- Be₂GeN₄Si (#121): DFT-r2SCAN formation energy from the elements -1.1 eV per atom